First-principles data

Compound, System, Theory, Mg 2p3/2 CLS relative to the substrate component [eV], Initial-state part of BE(Mg 2p3/2) − BE(substrate Mg 2p3/2) [eV], Screening component of the substrate-referenced magnesium 2p3/2 binding-energy shift [eV]
pristine MgO(100), "surface Mg atom (bonded to 5 O, and to N of the adsorbate; level with the adsorbate-free surface's top heavy atom) beside intact adsorbed aniline, at a coverage of 0.71/nm²", r2SCAN ΔSCF on r2SCAN+rVV10 geometries, 0.40, 0.27, 0.13